Simulation summary

RbBS3(001) surface [P21/c], thickness t = 11.2 Å
functional: r²SCAN+D3(BJ)
surface energy: 0.47 J/m2

Ni6ZrSi4 [P-6m2], gallium dopant on a silicon site (Ga_Si) (6-fold site), substituted fraction x = 1/12
functional: BEEF-vdW
substitution energy: 0.57 eV

AlGaNP(11-20) surface [P3m1], thickness t = 5.2 Å
functional: DFT-PBEsol
ionization energy: 5.43 eV

Sn2In3RhSr3 [P31m]
functional: hybrid DFT (HSE06)
remark: doubtful: the average over energy may be far from the value at the Fermi level itself, and can even change the other way
density of states within about 0.4 eV of the Fermi level: 0.450 states/eV per atom

NiIr6Ru [P4/mmm], neutral iridium on the nickel site (Ir_Ni), 32-site supercell
functional: vdW-DF-cx
density of states within about 0.4 eV of the Fermi level: 0.999 states/eV per atom

Zn2HgS2Te [P3m1]
functional: BEEF-vdW
remark: doubtful: it includes the strain energy of another functional's geometry
energy of formation: -0.42 eV/atom

BaIr2BAs [I4mm]
functional: hybrid DFT (HSE06)
density of states within about 0.2 eV of the Fermi level: 0.219 states/eV per atom

calcium strontium orthosilicate [P21/m]
functional: GW (G0W0@r²SCAN)
theoretical widest gap near the Fermi level: 6.908 eV
theoretical gap between filled and empty levels: 6.908 eV